Simulation summary

Pt₂In₃ (P6₃/mmc) / r2SCAN meta-GGA / theoretical density: 11.37 g/cc / E_hull (compound itself excluded from the hull): 66 meV atom⁻¹ / energy of cohesion: 4.26 eV atom⁻¹ / Fermi-level density of states: 0.48 per eV per atom
K₂MnVO₄ (I-4) / r2SCAN meta-GGA / theoretical density: 3.28 g/cc / energy of cohesion: 4.81 eV atom⁻¹
ScAsO4 (I41/a) / r2SCAN meta-GGA / theoretical density: 4.93 g/cc / E_hull (compound itself excluded from the hull): 10 meV atom⁻¹ / energy of cohesion: 5.51 eV atom⁻¹
BeMnO₂ (P-4m2) / r2SCAN+U+rVV10 / theoretical density: 4.22 g/cc / E_hull (compound itself excluded from the hull): 149 meV atom⁻¹
LaCr₂SiN (Cmcm) / r2SCAN meta-GGA / theoretical density: 5.89 g/cc / energy of cohesion: 4.83 eV atom⁻¹ / Fermi-level density of states: 0.321 per eV per atom
CuVBr₄ (P-1) / r2SCAN+U+rVV10 / theoretical density: 4.82 g/cc
Fe(OH)₂F (Cc) / r2SCAN meta-GGA / theoretical density: 3.45 g/cc / E_hull (compound itself excluded from the hull): 28 meV atom⁻¹ / energy of cohesion: 4.20 eV atom⁻¹
MoMn3B4 (Pm) / DFT (PBE) / theoretical density: 7.04 g/cc / E_hull (compound itself excluded from the hull): 46 meV atom⁻¹ / energy of cohesion: 5.83 eV atom⁻¹ / Fermi-level density of states: 0.53 per eV per atom
Na2W2O7 (Cmc21) / r2SCAN meta-GGA / theoretical density: 6.32 g/cc / E_hull (compound itself excluded from the hull): 9 meV atom⁻¹ / energy of cohesion: 5.78 eV atom⁻¹
NaFe₃Pd₄ (Pmmm) / r2SCAN meta-GGA / theoretical density: 8.72 g/cc / E_hull (compound itself excluded from the hull): 84 meV atom⁻¹ / energy of cohesion: 3.98 eV atom⁻¹ / Fermi-level density of states: 0.65 per eV per atom
Mn₂NF (I-42d) / r2SCAN+U / theoretical density: 4.13 g/cc
Li2V5F12 (P-3) / r2SCAN+rVV10 / theoretical density: 3.73 g/cc / E_hull (compound itself excluded from the hull): 76 meV atom⁻¹ / energy of cohesion: 5.04 eV atom⁻¹